With PET-OMAD-S (machine-learned potential), we obtain for Mo3Ti (Fm-3m, cubic) a longitudinal wave velocity of the polycrystalline aggregate of 5.663 km s⁻¹, a v_t (polycrystal) of 2.538 km s⁻¹ and a Debye characteristic temperature from elastic data of 344.1 K.
Calculations on Bi2Se5 (C2/m, monoclinic) with rVV10 (remark: without LO-TO splitting) yield an ω_max(Γ) of 188 cm^-1.
With r2SCAN, we obtain for NbK3SeTe3 (R3m, rhombohedral) a cell volume per atom of 38.0 Å³/atom.
Calculations on ZrPbO3 (Imma, orthorhombic) with PBEsol (remark: without LO-TO splitting) yield an ω_max(Γ) of 767 cm^-1.
With LDA+U, we obtain for Na3UO4 (I4/mmm) a largest atomic spin magnetic moment of 1.077 Bohr magnetons.
Calculations on GaAlN2 (P4/nmm) (at 4 GPa) with PBEsol yield a calculated E_g^dir of 2.355 eV.
With MACE-MPA-0 (machine-learned potential), we obtain for Sr2NaSbO (P4/mmm, tetragonal) an incompressibility of 44 GPa.
With PET-MAD-S 1.6 (machine-learned potential), we obtain for CdCs2Br (Cmcm, orthorhombic) a Voigt–Reuss–Hill shear modulus of 4.96 GPa, a Hill-averaged Young's modulus of 12.42 GPa, a highest Γ-point phonon frequency of the simulation cell of 129.4 cm^-1, a Voigt-Reuss-Hill Poisson ratio ν_VRH of 0.251, a longitudinal wave velocity of the polycrystalline aggregate of 2.010 km s⁻¹ and a v_t (polycrystal) of 1.159 km s⁻¹.
Calculations on Al2CoMo (P4/mmm, tetragonal) with TM (remark: not the ground state; doubtful) yield a cell volume per atom of 13.3 Å³/atom.
With HSE06, we obtain for Sc5GdTeO12 (P1, triclinic) a formation energy of -3.19 eV per atom.
With WC, we obtain for Cd3Ba3SbAs2H3 (R3, rhombohedral) a formation energy of -0.74 eV per atom.
With PBEsol, we obtain for MgIr3 (Imm2) a DOS within ~0.2 eV of E_F of 0.469 states/eV per atom and an average v_F of 5.517 10⁵ m/s.
With PBEsol, we obtain for HgMn2Mg3Se6 (P3m1, trigonal) (remark: not the ground state; without LO-TO splitting) an ω_max(Γ) of 306 cm^-1.
With SevenNet-l3i5 (machine-learned potential), we obtain for InZn3Ca (I4mm, tetragonal) an elastic stiffness constant C11 of 49.93 GPa, an elastic stiffness constant C12 of 38.30 GPa, an elastic stiffness constant C13 of 44.39 GPa, an elastic stiffness constant C33 of 69.54 GPa and an elastic stiffness constant C44 of -1.64 GPa.
With RS-DDH, we obtain for LaCa4B3O10 (Cm, monoclinic) a calculated E_gap of 7.49 eV.
Calculations on wolframite TaInO4 (P2/c, monoclinic) (-0.5% uniaxial strain along [010]) with HISS yield a calculated E_g^dir of 6.381 eV.
With r2SCAN, we obtain for W5Mo3 (Cmmm, orthorhombic) an electron-phonon coupling constant λ of 0.313 and an electron mean free path (EMFP) at 300 K of 15.20 nm.
Calculations on In2BaO4 (I41/amd, tetragonal) with rev-vdW-DF2 yield a formation energy of -2.05 eV per atom.
Calculations on Li2CsF3 (Immm, orthorhombic) (on the lattice of RbLi2F3) with HSE06 yield a calculated E_g^dir of 9.594 eV.
Calculations on MoNbSeTe3 (P3m1, trigonal) with N12-SX yield a calculated E_gap of 0.00 eV.
With SevenNet-l3i5 (machine-learned potential), we obtain for InPd (Pm-3m, cubic) (-0.8% uniaxial strain along [110]) a cell volume per atom of 18.1 Å³/atom.
With PBEsol+D3, we obtain for SrBaTe2 (R-3m, rhombohedral) (-1.5% uniaxial strain along [11-20]) a cell volume per atom of 37.8 Å³/atom.
With optB88-vdW, we obtain for Al3GaAs3Sb (P3m1, trigonal) (remark: without LO-TO splitting) an ω_max(Γ) of 357 cm^-1.
With HSE06, we obtain for ZnNiPtTi (I-4m2, tetragonal) (-1.5% uniaxial strain along [100]) a cell volume per atom of 13.5 Å³/atom.